Computed values

r2SCAN+D3(BJ) predicts that Tl2Ga2S3Te (P3m1) (at 1.5 GPa) has a lowest optical phonon at the zone centre (negative if imaginary) of 21.55 cm⁻¹.
DFT (PBEsol) gives Ti4CrC4 (#87) a lowest optical phonon at the zone centre (negative if imaginary) of 211.0 cm⁻¹.
DFT (r2SCAN) gives NaLiAu2Pb2Te4 (P2) a lowest optical phonon at the zone centre (negative if imaginary) of 20.21 cm⁻¹.
DFT (PBEsol) gives ScNi4Ga (#65) a lowest optical phonon at the zone centre (negative if imaginary) of 81.87 cm⁻¹.
DFT-LDA gives Ag2CdSiSe4 (#121) a lowest optical phonon at the zone centre (negative if imaginary) of 27.45 cm⁻¹.
PET-OMat-S (machine-learned potential) predicts that NiAlGa (Amm2) has a lowest optical phonon at the zone centre (negative if imaginary) of 84.66 cm⁻¹.
vdW-DF-cx predicts that Rb4SSe (#123) (+1% (001) biaxial strain) has a lowest optical phonon at the zone centre (negative if imaginary) of 48.38 cm⁻¹.
DFT (r2SCAN) predicts that V2Mn (#139) (biaxially strained by -1.5% in the (110) plane, cell otherwise fixed) has a lowest optical phonon at the zone centre (negative if imaginary) of 240.0 cm⁻¹.